Computed values

According to r²SCAN, Sr₅Al [#123] has an EFG tensor eigenvalue V_zz for Al of -1.14 ×10²¹ V/m², a η_Q(Al) of 0.00, an Al quadrupolar coupling magnitude of 4.06 MHz and a maximum aluminum nuclear quadrupole resonance (NQR) frequency of 1.22 MHz.

At the r2SCAN+rVV10 level, Bi2Sn2Te5 [P-3m1] shows an energy separation ΔE to the next valence band of 0.29 eV.

According to r2SCAN+rVV10, Rb₂BaNp₂S₇ [#139] has an ab-plane effective electron mass of 4.9 m_e.

According to r2SCAN+rVV10, C₁₀H₂₂N₂O [#15] has a mean atoms-in-molecules (AIM) basin volume for C of 7.7 Å^3, a mean atoms-in-molecules (AIM) basin volume for H of 6.1 Å^3, a mean atoms-in-molecules (AIM) basin volume for O of 21.0 Å^3 and a mean atoms-in-molecules (AIM) basin volume for N of 11.6 Å^3.

According to r²SCAN, Hf₃NbMn₈ [#156] has a mean atoms-in-molecules (AIM) basin volume for Hf of 15.5 Å^3, a mean atoms-in-molecules (AIM) basin volume for Nb of 17.8 Å^3 and a mean atoms-in-molecules (AIM) basin volume for Mn of 15.4 Å^3.

According to r2SCAN+U, Cu3(CO3)2(OH)2 [P21/c] has a mean atoms-in-molecules (AIM) basin volume for Cu of 10.7 Å^3, a mean atoms-in-molecules (AIM) basin volume for H of 2.1 Å^3, a mean atoms-in-molecules (AIM) basin volume for C of 3.2 Å^3 and a mean atoms-in-molecules (AIM) basin volume for O of 13.6 Å^3.

At the r²SCAN level, RhInBi [F-43m] shows a D(E_F) of 0.41 per eV per atom.

According to r2SCAN+U, BiMnCrO₆ [#102] has a volume of 10.9 Å³/atom.